Q: What does HSE06 give for scheelite-type thorium orthogermanate?
A: The calculated band gap with spin-orbit coupling is 6.07 eV and the energy above competing phases is 18 meV/atom.

Q: What does r2SCANh give for Mg$_{16}$TcSb$_7$N$_{24}$ in Pm, no. 6?
A: The calculated band gap with spin-orbit coupling is 1.10 eV, the density is 4.35 g/cm³ and the energy above competing phases is 21 meV/atom.

Task: estimate the HSE06 result for AuIn$_7$Ga$_{24}$O$_{48}$ in P1, no. 1.
Answer: calculated band gap with spin-orbit coupling 2.58 eV, density 6.25 g/cm³ and energy above competing phases 32 meV/atom

Q: What does HSE06 give for Ag4Hg4V3O12(AsO4) in C2?
A: The calculated band gap with spin-orbit coupling is 2.62 eV.

Task: estimate the r2SCANh result for Mg$_3$AsN in Imma, no. 74.
Answer: calculated band gap with spin-orbit coupling 2.46 eV, density 3.63 g/cm³ and energy above competing phases -38 meV/atom

Q: What does HSEsol give for In$_{32}$Sb$_2$Te$_{15}$S$_{31}$ in Cm, no. 8?
A: The calculated band gap with spin-orbit coupling is 1.19 eV, the density is 4.48 g/cm³ and the energy above competing phases is 52 meV/atom.

Task: estimate the HSE06 result for Mg6Pd5HfBr36 in P321.
Answer: calculated band gap with spin-orbit coupling 1.90 eV

Task: estimate the HSE06 result for Rb$_3$Ta$_3$W$_{13}$S$_{32}$ in P$\bar{6}$, no. 174.
Answer: calculated band gap with spin-orbit coupling 1.88 eV

Task: estimate the HSE06 result for MgIn$_2$Ti(BO$_3$)$_4$ in P$\bar{1}$, no. 2.
Answer: calculated band gap with spin-orbit coupling 4.16 eV, density 4.57 g/cm³ and energy above competing phases 38 meV/atom

Task: estimate the HSE06 result for Mg$_{15}$CdO$_{16}$ in Im$\bar{3}$m, no. 229.
Answer: calculated band gap with spin-orbit coupling 5.67 eV, density 3.98 g/cm³ and energy above competing phases 26 meV/atom

Task: estimate the HSEsol result for Rb$_8$WMo$_8$Sb$_6$TeO$_{48}$ in P1, no. 1.
Answer: calculated band gap with spin-orbit coupling 2.45 eV and density 4.99 g/cm³

Task: estimate the r2SCANh result for Ba$_{21}$W$_6$MoO$_{42}$ in R$\bar{3}$, no. 148.
Answer: calculated band gap with spin-orbit coupling 3.78 eV, density 6.69 g/cm³ and energy above competing phases 33 meV/atom

Q: What does LAK give for Ba$_{16}$Sr$_{16}$Mg$_{15}$SiP$_{32}$ in Cm, no. 8?
A: The calculated band gap with spin-orbit coupling is 0.93 eV.

Q: What does HSE06 give for Ba$_4$Pb$_3$TiO$_{12}$ in Im$\bar{3}$m, no. 229?
A: The calculated band gap with spin-orbit coupling is 1.55 eV, the density is 7.93 g/cm³ and the energy above competing phases is 22 meV/atom.

Task: estimate the HSEsol result for Mg$_{14}$Cd$_6$Zn$_{14}$TeSe$_{35}$ in Cm, no. 8.
Answer: calculated band gap with spin-orbit coupling 1.75 eV, density 4.58 g/cm³ and energy above competing phases 47 meV/atom

Task: estimate the r2SCANh result for Pt$_{31}$GeS$_{32}$ in Imm2, no. 44.
Answer: calculated band gap with spin-orbit coupling 0.96 eV and energy above competing phases 17 meV/atom